DFT-r2SCAN gives TaIn2O5 [C2/c] a formation energy from the elements of -2.33 eV/atom.
r2SCAN+U gives Mn3Li2GeO6 [P31m] a formation energy from the elements of -2.06 eV/atom.
r2SCAN+U gives α-lithium iron(III) phosphate a formation energy from the elements of -2.39 eV/atom.
r2SCAN+rVV10 gives Sb14B19N19Te14S7 [P3] a formation energy from the elements of -0.79 eV/atom.
r2SCAN+rVV10 predicts that cubic nickel monoxide has a formation energy from the elements of -1.23 eV/atom. In experiments on it, the formation enthalpy is -58.4 kcal/mol, or -1.27 eV/atom (NaCl type, 298 K).
DFT-r2SCAN gives Sr4O6S2 [P21] a formation energy from the elements of -2.48 eV/atom.
DFT-r2SCAN gives Y2GeAs3 [P-3m1] a formation energy from the elements of -0.97 eV/atom.
DFT-r2SCAN gives InCr2Nb3 [P42/mmc] a formation energy from the elements of 0.12 eV/atom.
DFT-r2SCAN gives Re3Ge [R-3c] a formation energy from the elements of 0.30 eV/atom.
r2SCAN+rVV10 predicts that Sn2GeAs4 [I-4] has a formation energy from the elements of -0.04 eV/atom.
r2SCAN+rVV10 predicts that YRhGaSb3 [P3m1] has a formation energy from the elements of -0.68 eV/atom.
r2SCAN+U predicts that RuZrCu2O6 [Ibca] has a formation energy from the elements of -1.69 eV/atom.
DFT-r2SCAN gives AlAuTeO6 [P2/m] (no spin) a formation energy from the elements of -1.37 eV/atom.
DFT-r2SCAN predicts that IrNi2Fe2 [C2/m] has a formation energy from the elements of -0.10 eV/atom.
DFT-r2SCAN predicts that SnCdAg2Se4 [P-42m] has a formation energy from the elements of -0.41 eV/atom. In the lab, SnCdAg2Se4 (orthorhombic, Cmc21) shows a formation enthalpy of -300.8 kJ/mol (298 K, EMF).
DFT-r2SCAN gives AlScCa3Sb4 [P-43n] a formation energy from the elements of -0.98 eV/atom.
r2SCAN+rVV10 predicts that NbCuN2 [R-3m] has a formation energy from the elements of -0.62 eV/atom.
DFT-r2SCAN predicts that Zn2CaO3 [Amm2] has a formation energy from the elements of -2.14 eV/atom.
DFT-r2SCAN gives HfLa2O4 [Pnma] a formation energy from the elements of -3.37 eV/atom.
r2SCAN+rVV10 predicts that VBi2CsO6 [Cc] has a formation energy from the elements of -1.96 eV/atom.
DFT-PBEsol gives WVSi2 [Pm] a formation energy from the elements of -0.45 eV/atom.
DFT-r2SCAN gives TiCaC [P4/nmm] a formation energy from the elements of -0.61 eV/atom.
r2SCAN+rVV10 gives MoSe [C2/m] (no spin) a formation energy from the elements of -0.25 eV/atom. Experimentally, Mo6Se6 (phase not stated) has a formation enthalpy of -478.4 kJ/mol, or -0.4132 eV/atom (298 K, fluorine combustion calorimetry).
r2SCAN+rVV10 gives CrZn3P4 [R-3m] a formation energy from the elements of -0.18 eV/atom.